Computed values

formula	space group	system	theory	remark	result
monoclinic ZrO₂	P2₁/c	Mg substituting for Zr	r2SCAN	-	net atomic charge of Mg from Bader analysis, defect charge state 0 1.78 e; net atomic charge of Mg from Bader analysis, defect charge state -2 1.78 e
TaBr₅* + AlCl₃* -> AlBrCl₃* + TaBr₄* on Al-terminated Al₃Ta (110)	-	-	RPBE//rev-vdW-DF2	close to its periodic image, so may depend on the cell's size; further bonds break past the saddle	activation energy relative to the separately adsorbed reactants 0.85 eV